ordered W0.25Mo0.75Se1.5Te0.5 (space group No. 187), W(Mo)⁰ center (site 1 of 2), 36-atom cell; vdW-DF2; computed widest band gap in the vicinity of the Fermi level 0.421 eV; computed E_gap (HOMO-LUMO) 0.421 eV
ordered In0.75Ga0.25Te0.25Se0.75 (space group No. 31), Se(Ga)⁰ center, 32-atom cell; evGW@r²SCAN; computed widest band gap in the vicinity of the Fermi level 0.985 eV; computed E_gap (HOMO-LUMO) 0.985 eV
3C-SiC (space group No. 216), Mn(Si) center, 1 in 16; r²SCAN; computed widest band gap in the vicinity of the Fermi level 1.137 eV; computed E_gap (HOMO-LUMO) 0.000 eV; vs experiment: undoped SiC (3C, F-43m): band gap 2.39 eV
TlHfS2F (space group No. 11), Vac(S)⁰ center (2-fold site), 30-atom cell; r²SCAN; computed widest band gap in the vicinity of the Fermi level 1.993 eV; computed E_gap (HOMO-LUMO) 0.193 eV